Computed values

We ran vdW-DF2 on the (010) SnCdPb₃Te₅ surface (Cm, monoclinic) (4.5 Å film) and found that its VBM depth below vacuum is 5.17 eV.